First-principles data

- substrate-free HfO₂ film 6 cation layers thick, cut parallel to the (010) plane of the antipolar Pbca crystal, indices for (a, b, c) = (10.0, 5.2, 5.0) Å, substitutional NH on O sites, 2 per 50 Å² on each side: r2SCAN+rVV10 (remark: not checked against measurements) layer-averaged cation Bader charge (cation layer 1 from the surface, mean of top and bottom) 2.55 e, layer-averaged cation Bader charge (cation layer 2 from the surface, mean of top and bottom) 2.63 e, layer-averaged cation Bader charge (cation layer 3 from the surface, mean of top and bottom) 2.66 e